Computed values

Q: What does PET-OMat-S+D3(BJ) (machine-learned potential) give for Ba2PI [R-3m]?
A: The formation energy is -1.57 eV/atom.

Q: What does MACE-MPA-0 (machine-learned potential) give for Ga2AlP2As [P3m1]?
A: The formation energy is -0.45 eV/atom.